First-principles data

## TiNb2Sn (space group P42/mmc)
r2SCAN results
heat of formation: -0.25 eV atom⁻¹

## SiB (space group P63/mmc)
r2SCAN results
heat of formation: 0.73 eV atom⁻¹